Crystal	Symmetry	Case	Functional	Remark	Result
Li$_4$SrN$_2$(110) surface	I4$_1$/amd, #141	6.7 Å film	MACE-MPA-0 (machine-learned potential)	-	surface energy 1.37 J/m2
In$_2$AlSb$_3$	P3m1, #156	Cd$_{Al}$, 1 in 4	DFT (PBE)	-	lattice constant a 4.599 Å; lattice constant c 11.34 Å; mean distance from the doped site to its 4 nearest neighbours 2.837 Å; change in volume per atom 0.674 %
claudetite (As2O3)	P21/c	sheet, 1 layer	PBE+D3(BJ)	-	mean distance to the nearest neighbour 1.811 Å; height between the outermost atoms 3.974 Å; lattice constant a 4.566 Å; lattice constant b 6.854 Å
YNbPd(110) surface	I4mm, #107	11.4 Å film	DFT-LDA	-	density of states within about 0.2 eV of the Fermi level 1.066 states/eV per atom
Ca$_2$AsCl	P3m1, #156	Cl$_{As}^{0}$, under +1.5% of biaxial strain in the (0001) plane (on the ordered crystal's own axes), 36-atom cell	PBE+D4	-	largest spin moment on one atom 0.000 μB
Pd$_4$Ni$_2$Sn$_2$Ge	Pm, #6	-	r2SCAN meta-GGA	doubtful: the cell and its end members may not have kept one structure	energy of mixing from Pd4Ni2Ge3 and Pd4Ni2Sn3 in the Amm2 structure 22.41 meV/atom
HfTiN$_2$	P-6m2, #187	Sn$_{Ti}$, 1 in 9	DFT (PBEsol)	-	density of states within about 0.4 eV of the Fermi level 0.320 states/eV per atom
ReO$_3$	P6$_3$22, #182	Nb$_{Re}$, under +1.5% of biaxial strain in the (0001) plane, 16.7% Nb	DFT (PBEsol)	-	density of states within about 0.4 eV of the Fermi level 0.251 states/eV per atom